First-principles data

La2YSnN (space group P4/mmm)
functional: PET-OMAD-S (machine-learned potential)
elastic constant C44: 37.78 GPa
Poisson's ratio (Hill average): 0.345
longitudinal speed of sound in a polycrystal: 3.959 km/s
transverse speed of sound in a polycrystal: 1.923 km/s
elastic Debye temperature: 221.5 K

CdAlAsSe (space group R3m), -3% biaxial strain in the (0001) plane
functional: DFT-PBEsol
theoretical band gap: 0.92 eV